Calculated properties

| formula | space group | system | theory | remark | result |
|---|---|---|---|---|---|
| diamond cubic Si | Fd-3m | S on Si's site next to Se on Si's site, charge +1, spin 1/2, about C3v symmetry, nucleus: Si with 3 Si at 2.33 to 2.35 Å and 1 Se at 2.41 Å, 4.77 Å from the atom with the most spin, mean of 3 alike | DD-PBE0 on HSE06 geometries | probably depends on the cell's size; sensitive to the k-mesh; the isotropic part lacks core polarization | ²⁹Si a_iso -10.6 MHz; axial spin-dipolar term b of the ²⁹Si A-tensor (A∥ = a_iso + 2b) -4.49 MHz |
| single hydrogen atom on the (100) face of iron | - | - | r²SCAN+rVV10 | not checked against measurements | energy of adsorption from the free atom (negative for stable adsorption) -2.696 eV |
| magnesium-doped Hf0.5Zr0.5O2 in the polar Pca2_1 phase, Mg on 6.25% of cation sites with compensating V_O on 3.12% of O sites | - | (111) film, +2% biaxial strain, Hf15Zr15Mg2O62 SQS cell, homogeneous polarization switching via the tetragonal phase | r²SCAN+rVV10 | not checked against measurements; the tetragonal structure is distorted | ferroelectric switching barrier 19.3 meV per formula unit; energy of the switched state relative to the initial state, with the dopant sites unchanged -2.0 meV per formula unit; spontaneous polarization Ps (half the switched charge along c) 41.2 μC cm⁻²; Ps along the film normal 23.4 μC cm⁻² |
| structurally rearranged, initially clean (001) face of monoclinic ZrO2 that has adsorbed 16.8 HF molecules per square nanometer | - | removal of one surface atom as ZrF4(g), 1.07 nm² surface cell | rev-vdW-DF2//r²SCAN+rVV10 | not checked against measurements; a rebuilt layer, which a real surface needn't reach; an upper bound | lowest removal energy found among the sites, with any ligands supplied by the surface 2.55 eV |
| H at an interstitial site in amorphous In-W-Zn oxide (In:W:Zn = 3:1:2 at. ratio) | - | model 4 (155 atoms/cell) | HSE06 (relaxed in HSE06) | a learned potential made the glass; the activation energy is too high, to judge by measurements on In-Ga-Zn oxides | long-range migration barrier from the lowest-energy site, charge state +1 1.56 eV |
| clean a-Al2O3 surface | - | etch step *OH + *OH → *O + H2O(g) (H2O forming from OH and a neighbouring OH; once the site has reacted with 2 HF), at a site with one O that starts bonded to H at 0.97, Al at 1.86 and Al at 1.87 Å, whose 0.97 Å bond breaks, 1.11 nm² cell | HSE06-D3(BJ)//r²SCAN+rVV10 | one patch of a glass that a learned potential made; the initial surface may have a lower form | calculated electronic band gap of the thin slab prior to the step, with surface states included 5.51 eV; position of the slab's highest filled level prior to reaction, with the vacuum level set to zero -8.19 eV; lowest unoccupied level of the slab relative to the vacuum level before reaction -2.68 eV |
| anatase titanium dioxide | I41/amd, no. 141 | interstitial Be atom (Be_i), lowest-energy state along the hop path | r2SCAN meta-GGA | not checked against measurements | charge-state +2 relaxation volume, Fermi level pinned to the valence band edge 5.0 Å^3; relaxation volume of the defect with charge +2, electron chemical potential at the CBM 3.9 Å^3 |
| Cu_Ga with added H near the a-Al2O3/a-InGaZnO4 interface | - | 1.9 Å from interface 1 on the amorphous InGaZnO4 side | HISS | one site in one model; a metastable level in HSE06; includes a wider rearrangement of the stack; involves a charge at which the stack's own anions bond to each other; its depth differs with its charge; not checked against measurements | (+3/+2) charge transition level above the a-InGaZnO4 VBM 1.33 eV |
| tantalum diboride (TaB2) | P6/mmm, no. 191 | interstitial Be atom (Be_i) | optB86b-vdW on r²SCAN geometries | not checked against measurements; it pushes an atom of B off its site | Be defect formation energy (reference: elemental bulk Be) 4.68 eV |
| hydroxylated monoclinic HfO2(001), with 7.6 bridging OH per nm² | - | surface O atom (bonded to H and 2 Hf; donating an H bond to O; 0.2 Å below the adsorbate-free surface's top heavy atom) beside the adsorbed product of the step O-HfCl3* + H2O → O-HfCl2(OH)* + HCl (earlier: HfCl4 binds at O-H and loses Cl as HCl), coverage 0.95 per nm² | r²SCAN on r²SCAN+rVV10 geometries | the product may have lower forms | initial-state Bader charge of O (no core hole) -1.33 e; O Bader charge (core-hole state, incl. hole charge) -0.82 e |
| niobium disilicide (NbSi2) | P6222, no. 180 | Hf diffusing by the vacancy mechanism, substituting for Nb, as a complex with a vacant Nb site | PBEsol on r²SCAN geometries | not checked against measurements; an upper bound; activation energies built on it missed their lab check | energy barrier for migration parallel to [001] 4.95 eV; upper limit on the migration energy for diffusion in all three dimensions 5.16 eV; highest transition-state energy among the impurity hops, referenced to the ground-state impurity–vacancy complex 4.22 eV |
| Ta(110) with 3.3×10¹⁴ Cl/cm² on its terrace | - | etch step *TaOCl + *Cl → TaOCl2(g) (the Ta is an adatom, and takes Cl from the terrace), 1.23 nm² surface cell | r²SCAN+rVV10 | not checked against measurements; a higher saddle may lie on the way; the open-shell product is less sure | overall activation barrier including product desorption (maximum energy increase from any state to a subsequent one) 5.62 eV |
| silicon carbide (SiC) | P63mc, no. 186 | Ga_Si at the Si core of the Frank partial bounding an intrinsic stacking fault, 4H polytype, b = 1/4[0001], line direction ⟨11-20⟩, fault plane (0001), lowest-energy core found, one defect every 12.3 Å along the line | dielectric-dependent r²SCAN hybrid on r²SCAN geometries | the same calculation in r2SCAN missed its lab check in Si; the clean core has a lower form, which was corrected for | defect–dislocation interaction energy at EF = Eg/2 above the VBM, attraction counted as positive, charge 0 at the core and -1 in bulk 1.08 eV |
| Nb4N3 | I4/mmm, no. 139 | Ni-on-Nb substitution (Ni_Nb), most stable of the symmetry-inequivalent sites, chemical-potential limits from the pure elements or the onset of spontaneous vacancies, other compounds neglected | PBEsol on r²SCAN geometries | not checked against measurements | solution energy of Ni under Nb-rich conditions, relative to bulk Ni 2.61 eV; solution energy of Ni under N-rich conditions, relative to bulk Ni 0.57 eV |
| clean ruthenium (10-10) surface | - | ordered monolayer of the amine C6H7N (R-NH2 → RNH2*, R = phenyl), Γ = 4.36 molecules nm⁻², 2/cell | r²SCAN+rVV10 on rev-vdW-DF2 geometries | this kind of calculation missed its lab check; such changes were mostly too negative | ΔWF upon coating -2.18 eV |
| amorphous oxide of Ga and Zn in the atomic ratio 2:1 | - | O atom (bonded to 2 Ga and 1 Zn; 2.81 Å from the defect) at an O vacancy with one H 3.0 Å away (charge -1; as H on metal; the missing O was bonded to 2 Ga and 2 Zn; the metals nearest to the vacant site are Ga at 1.1 Å, Ga at 1.7 Å, Zn at 2.5 Å, Ga at 3.2 Å and Zn at 3.4 Å) | r2SCAN meta-GGA | such values missed their lab check; a learned potential made the glass; metals trap two of the electrons; includes a lasting rearrangement of the glass | oxygen-17 quadrupolar coupling C_Q 5.17 MHz; EFG asymmetry parameter η 0.31 |
| aqueous-phase ligand exchange between [NbO(C3H2O4)(OH)(H2O)2] and C3H4O4 yielding [NbO(C3H2O4)(C3H3O4)(H2O)2] + H2O | - | ligand, in any protonation state: malonate | LC-ωPBE-D3(BJ)/SMD//B3LYP-D4 with no outer waters | not checked against measurements, and ωB97M-V/SMD's mean absolute error on binding constants is 9.3 log units | log Keq at 25 °C 0.6 |
| iridium (Ir) | Fm-3m, no. 225 | silver impurity atom on the (111) facet, surface: vicinal (332) (unreconstructed), step: B (close-packed, triangular microfacet), terrace width: 12.5 Å, line density: 1 Ag/8.1 Å of step, site: substitutional Ag_Ir (top layer, mid-terrace) | DFT (PBEsol) | converged only to about 0.04 eV | ΔΦ relative to the clean surface -0.05 eV |
| prereaction complex for the ligand exchange CoCl2(g) + SiH2I2(g) → CoClI(g) + SiH2ClI(g) | - | on the quartet potential energy surface | PW6B95-D3(BJ)//ωB97X-D3(BJ) | not checked against measurements | relative enthalpy at 298 K (vs. separated reactants) -59.3 kJ/mol |
| single Ru adatom at an A step (with a square microfacet) of Au(111) | - | - | transition-state theory on RPBE with r²SCAN+rVV10's prefactor | the same calculation in r2SCAN+rVV10 missed its lab check on barriers; the adatom is metastable, as it's lower once it enters or rearranges the surface | per-path rate constant for hopping along the foot of the step at 25 °C 69 s⁻¹; per-path rate constant for hopping along the foot of the step at 100 °C 10000 s⁻¹; per-path rate constant for hopping along the foot of the step at 250 °C 3e+06 s⁻¹; per-path rate constant for hopping along the foot of the step at 400 °C 7e+07 s⁻¹ |
| galena (lead sulfide) | - | Te-on-S substitution (Te_S), chemical potentials referenced to the elemental phases | HSE06 hybrid DFT | not checked against measurements | midgap formation energy 0.67 eV; most stable charge state with the Fermi level at midgap 0.00 e; E_form at the VBM (q = 0) 0.67 eV |
| amorphous In-Ga-Zn oxide (In:Ga:Zn = 3:2:1) | - | O atom (bonded to 3 In and 1 Ga at 1.82 to 2.52 Å), defect-free, quenched sample 4 | HSE06 on r²SCAN geometries | such values missed their lab check; a learned potential made the glass | oxygen-17 quadrupolar coupling C_Q 3.72 MHz |
| Si3N4 on polar GaN surfaces | - | Si atom (bonded to 4 N at 1.70 to 1.87 Å; 3.1 Å from the defect's centre; 2.3 Å into the amorphous Si3N4 from the interface at the Ga face (0001) of GaN) at an N dangling bond (backed by two Si) (charge +1; 3.6 Å into the amorphous Si3N4 from the interface at the Ga face (0001) of GaN) in a stack | HSE06 hybrid DFT | one small model of the interface | ground-state intrinsic atomic orbital (IAO) charge on the silicon atom 1.48 e |
| TS1 for Si–O cleavage by H3PO4 in the SiO2 cluster model SiF3-OSiF3 in aqueous solution | - | 3 further explicit waters, etchant at 1 mol/L, associative path; at this point: Si-O forms and H transfer | ωB97M-V/SMD//B3LYP-D4 | - | WBI of the Si–O bond to the leaving group 0.70; IAO charge on the central Si atom 2.10 e; net atomic charge of the leaving O from IAO population analysis -1.01 e; forming-bond Si–O Wiberg index 0.20 |
| Ta60Si15C25 (amorphous) | - | rapidly cooled from the liquid state | DFT (PBEsol) | some light atoms bonded to each other; a learned potential made the glass | volumetric mass density 13.6 g/cm3 |
| IGZO (InGaZnO4) | P2/m, no. 10 | Zn-Li pair (Zn_Ga–Li_Zn), Ga and Zn ordered in rows, charge +1, spin 3/2, about C1 symmetry, nucleus: Zn with 5 O at 1.94 to 2.20 Å, part of the defect, 5.18 Å from the atom with the most spin | DD-PBE0 on HSE06 geometries | the sign means little, as η is near 1 | ⁶⁷Zn quadrupolar coupling constant CQ -16.9 MHz |
| hafnium disilicide (HfSi2) | Cmcm, no. 63 | freestanding [001]-oriented nanowire, 0.58 nm in diameter,, 6 atoms/cell, cell formula Hf2Si4, 300 K, I ∥ wire axis | PBEsol on rescaled r²SCAN geometries | not checked against measurements | ballistic Landauer conductance at μ − EF = -0.2 eV 4.05 G₀; ballistic Landauer conductance at μ − EF = -0.1 eV 4.96 G₀; ballistic Landauer conductance at μ − EF = +0.1 eV 5.01 G₀; ballistic Landauer conductance at μ − EF = +0.2 eV 5.14 G₀ |
| amorphous oxide of In and Ga in the atomic ratio 1:1 | - | metal with a share of the trapped electrons at an O vacancy (charge 0) | LAK ΔSCF on r²SCAN geometries | not checked against measurements; a learned potential made the glass; some sites may ionize in a larger cell; some sites aren't minima in HSE06; some sites include a lasting rearrangement of the glass | Ga 2p ⟨ΔEb⟩ over 30 Ga sites (zero at the mean Ga binding energy of the film without defects) -0.49 eV; Ga 2p XPS binding-energy shift from the element's average in the defect-free film (lowest of 30 sites occupied by Ga) -1.10 eV; Ga 2p core-level binding energy shift relative to the Ga average in the defect-free film (maximum over 30 sites where the atom is Ga) -0.10 eV; site-to-site variation (1σ) in the Ga 2p core-level shift across the 30 sites where the atom in question is Ga 0.24 eV; Ga 2p core-level shift (CLS) averaged over the 24 sites with 3 O as bonded neighbours and referenced to the mean Ga binding energy in the defect-free film -0.48 eV; Ga 2p core-level shift (CLS) averaged over the 6 sites with 4 O as bonded neighbours and referenced to the mean Ga binding energy in the defect-free film -0.56 eV |
| interstitially incorporated W in amorphous Al3O3N | - | mean over the most stable site of each cell | r²SCAN+rVV10 on r²SCAN geometries | not checked against measurements; a learned potential made the glass | transition level (4+/3+) above Ev 1.27 eV; transition level (3+/+) above Ev 2.22 eV; donor level (+/0) above Ev 2.74 eV |
| SiH2CH3 on Si-terminated tetragonal MoSi2(112) with 5.6 preadsorbed I atoms per nm² | - | surface cell area 1.24 nm² | rev-vdW-DF2 | the layer rearranges into a higher form than its reference, and a lower one may exist; the search may have missed a lower arrangement of the layer | net adsorbate charge (Bader partitioning of the electron density) -0.25 e; work function change upon adsorption, ΔΦ -0.16 eV; wavenumber of the stiffest harmonic adsorbate mode 3035 cm⁻¹ |
| In0.5Ga0.5As (110) surface, bare before adsorption, with 4.1 × 10¹⁴ Cl atoms/cm² adsorbed | - | removal of one surface atom as GaCl3(g), 1.46 nm² surface cell | rev-vdW-DF2//r²SCAN+rVV10 | not checked against measurements; a rebuilt layer, which a real surface needn't reach; an upper bound; the alloy is an ordered stand-in | lowest removal energy found among the sites, with any ligands supplied by the surface 2.23 eV |
| zinc-blende indium phosphide | F-43m, no. 216 | P-C pair (P_In–C_P), charge -1, C3v symmetry, local vibrational mode: the 2nd highest of 6, 2-fold degenerate | RPBE at r²SCAN's lattice | - | harmonic mode frequency ω (64-site supercell, Brillouin zone sampled at one point) 423 cm⁻¹ |